Simulation summary

compound & space group & system & method & remark & energy of substitution [eV] \\
\hline
Al$_2$CS & R3m & N substitutional on C, ε$_{biaxial}$ = -2%, strain plane (0001) in the ordered-cell basis, doping level 1/7 & LDA & - & -2.5 \\
PbC2O4 & P-1 & N substituting for C (site 1 of 2), 1 in 8 & LDA & - & 2.3 \\
alpha-MoB$_2$ & - & O substitutional on B, site fraction 1/16 & LDA & doubtful: it includes the strain energy of another functional's geometry & 1.0 \\
ilmenite-type NbLiO$_3$ & - & Na substitutional on Li, site fraction 1/8 & PBE & - & 0.4 \\
HgCdTe$_2$ & P-4m2 & Sb substitutional on Te, site fraction 1/16 & r2SCAN & - & 1.2 \\
InGaAl4As6 & P2 & S substituting for As (next to 4 Al), 1 in 12 & SevenNet-0 (machine-learned potential) & - & -0.5 \\
ordered MoS$_{0.5}$Se$_{0.5}$Te & #156 & In$_{\mathrm{Mo}}$ defect (next to 3 S and 3 Te), on 1 of 8 sublattice sites & LDA & doubtful: it includes the strain energy of another functional's geometry & 3.3 \\
InAgTe$_2$ & R-3m & Zn substitutional on In, site fraction 1/7 & MACE-MPA-0 (machine-learned potential) & - & 0.4 \\